At the r2SCAN level, the (100) surface of ZrNb2VN4 (Imm2) (4.5 Å film) shows a workfunction of 3.82 eV.
At the rVV10 level, a 2D form of Hf2SnSe6 (P-31m, no. 162) (2-layer-thick film) (remark: doubtful) shows a workfunction of 5.90 eV.
According to SG4, the (11-20) face of Be6NiZn (R-3m, no. 166) (7.3 Å thin film) has a workfunction of 4.93 eV.
At the SOGGA level, the (010) face of La2CoMnO6 (P21/c, no. 14) (10.8 Å thin film) shows a workfunction of 4.52 eV.
At the HSE06 level, the (100) face of Ca4Sb2N (I4/mmm, no. 139) (4.7 Å thin film) shows a workfunction of 4.09 eV.
According to LDA, the (10-10) face of Sc3ZnAl3Ge2 (P-62m, no. 189) (5.9 Å thin film) has a workfunction of 3.50 eV.
According to r2SCAN, the (10-10) surface of BaSr2Ag6 (P6/mmm) (21.4 Å film) has a workfunction of 3.25 eV.
At the v2-sregTM level, the (010) face of TiAl5 (C2/m, no. 12) (8.5 Å thin film) shows a workfunction of 3.96 eV.
At the HSE06 level, the (100) face of BaIrNiAs2 (I-4m2, no. 119) (6.0 Å thin film) shows a workfunction of 3.41 eV.
According to PBEsol, the (100) surface of WTi3C4 (I4/mmm) (10.7 Å film) has a workfunction of 3.94 eV.
At the r2SCAN+SOC level, the (110) face of BaCaZn (P4/mmm, no. 123) (8.2 Å thin film) shows a workfunction of 2.63 eV.
At the optB88-vdW level, the (100) face of In6GaSn2 (C2/m, no. 12) (18.6 Å thin film) shows a workfunction of 4.25 eV.
According to r2SCAN, the (10-10) face of Ca6Pd2Ge (P-62m, no. 189) (20.1 Å thin film) has a workfunction of 2.75 eV.
At the optB88-vdW level, the (001) face of CaAg4P2 (P42/mnm, no. 136) (6.1 Å thin film) (remark: doubtful) shows a workfunction of 4.46 eV.
According to LDA, a 2D form of 2H-VS2 (2-layer-thick film) (remark: doubtful) has a workfunction of 6.23 eV.
At the vdW-DF2 level, the (110) face of MgScZrIr (F-43m, no. 216) (14.1 Å thin film) (remark: doubtful: the cells may differ in a second way, such as a distortion that only some of them made, so their differences needn't come from the stated change) shows a workfunction of 2.53 eV.
According to MGGAC, a thin (100)-oriented layer of SrMgAg (~8 Å thick, indexed on the ordered crystal's axes, outermost Ag replaced by Au) has a workfunction of 3.53 eV.
At the PBEsol level, the (101) face of Fe2Co4CGe2 (I4/mmm, no. 139) (8.3 Å thin film) shows a workfunction of 4.93 eV.
According to LDA+SOC, a thin (0001)-oriented layer of HfTa2Nb2 (~10 Å thick, indexed on the ordered crystal's axes, outermost Ta replaced by V) has a workfunction of 4.31 eV.
At the r2SCAN+SOC level, the (11-20) surface of Sc4Au3In (R-3m) (9.6 Å film) shows a workfunction of 3.80 eV.
According to HSE06, the (100) face of BaNi2SnSb (P4/nmm, no. 129) (4.5 Å thin film) has a workfunction of 3.43 eV.
According to HSE06, the (110) face of Ag4Si (P-421c, no. 114) (7.7 Å thin film) has a workfunction of 4.33 eV.
According to PBEsol, a (110) film of MoNi2Zn (about 7 Å thick, with Ti for the outermost Mo) has a workfunction of 4.39 eV.
According to PBEsol, a thin (010)-oriented layer of Zr2O (roughly 8 Å in thickness, outermost Zr sites occupied by Sn) has a workfunction of 4.19 eV.